With rev-vdW-DF2, we obtain for an ordered monolayer of the phosphonic acid C11H23O3P (R-PO(OH)2 → RPO3H* + H*, R = undec-10-enyl, H* on a surface anion) on bare (0001) surface of α-Al$_2$O$_3$ (areal density 2.56 nm⁻², 1-molecule supercell) (remark: protons moved, so the layer isn't quite the equation's product; includes a rearrangement of the surface) a number of gauche torsions along the tails, N$_g$ of 0 per cell, an average number of bonds to the surface of 3 per molecule and an average length of the bonds between the molecule's oxygen and surface aluminum of 1.82 angstrom. Calculations on an ordered monolayer of the thiol C11H24OS (R-SH → RS* + ½ H2, R = 11-hydroxyundecyl) on bare Mo(110) (3.58 molecules per nm², 1 per cell) with rev-vdW-DF2 yield a number of gauche torsions along the tails, N$_g$ of 0 per cell, an average number of bonds to the surface of 3 per molecule and an average length of the bonds between the molecule's sulfur and surface molybdenum of 2.47 angstrom. With rev-vdW-DF2, we obtain for an ordered monolayer of the thiol C10H5F17S (R-SH → RS* + H*, R = 1H,1H,2H,2H-perfluorodecyl, H* on a surface anion) on WO$_3$(001) (monoclinic, clean surface) (areal density 1.84 nm⁻², 1-molecule supercell) (remark: protons moved, so the layer isn't quite the equation's product) a number of gauche torsions along the tails, N$_g$ of 0 per cell, an average number of bonds to the surface of 1 per molecule and a S(molecule)–W(surface) bond length of 2.80 angstrom. Calculations on an ordered monolayer of the sulfonic acid C4H10O3S (R-SO3H → RSO3* + ½ H2, R = butyl) on bare Ru(0001) surface (areal density 4.54 nm⁻², 2-molecule supercell) with rev-vdW-DF2 yield a number of gauche torsions along the tails, N$_g$ of 0 per cell, an average number of bonds to the surface of 3 per molecule and an average length of the bonds between the molecule's oxygen and surface ruthenium of 2.21 angstrom. With rev-vdW-DF2, we obtain for an ordered monolayer of the aminosilane C16H37NSi (O-H* + R-SiMe2(NMe2) → O-SiMe2R* + HNMe2, R = dodecyl) on silanol-terminated alpha-quartz SiO$_2$(0001) (9.7 OH nm⁻², all geminal) (areal density 3.25 nm⁻², 2-molecule supercell) a number of gauche torsions along the tails, N$_g$ of 0 per cell, an average number of bonds to the surface of 1 per molecule and an average length of the bonds between the molecule's silicon and surface oxygen of 1.69 angstrom. With rev-vdW-DF2, we obtain for an ordered monolayer of the sulfonic acid C12H26O3S (R-SO3H → RSO3* + ½ H2, R = dodecyl) on bare TiN(100) (3.2 molecules per nm², 2 per cell) a number of gauche torsions along the tails, N$_g$ of 0 per cell, an average number of bonds to the surface of 2 per molecule and an average length of the bonds between the molecule's oxygen and surface titanium of 2.10 angstrom. Calculations on an ordered monolayer of the sulfonic acid C10H5F17O3S (R-SO3H → RSO3* + H*, R = 1H,1H,2H,2H-perfluorodecyl, H* on a surface anion) on unmodified Cu$_2$O (111) surface (areal density 2.15 nm⁻², 2-molecule supercell) with rev-vdW-DF2 (remark: a non-stoichiometric surface may be more stable; includes a rearrangement of the surface) yield a number of gauche torsions along the tails, N$_g$ of 1 per cell, an average number of bonds to the surface of 1 per molecule and an average length of the bonds between the molecule's oxygen and surface copper of 1.87 angstrom. Calculations on an ordered monolayer of the sulfonic acid C4H10O3S (R-SO3H → RSO3* + H*, R = butyl, H* on a surface anion) on HfO$_2$(-111) (monoclinic, clean surface) (areal density 4.58 nm⁻², 2-molecule supercell) with rev-vdW-DF2 yield a number of gauche torsions along the tails, N$_g$ of 0 per cell, an average number of bonds to the surface of 1.5 per molecule and an average length of the bonds between the molecule's oxygen and surface hafnium of 2.18 angstrom. Calculations on an ordered monolayer of the sulfonic acid C12H26O3S (R-SO3H → RSO3* + ½ H2, R = dodecyl) on bare Cu(111) (3.64 molecules per nm², 1 per cell) with rev-vdW-DF2 yield a number of gauche torsions along the tails, N$_g$ of 0 per cell, an average number of bonds to the surface of 3 per molecule and an average length of the bonds between the molecule's oxygen and surface copper of 2.16 angstrom.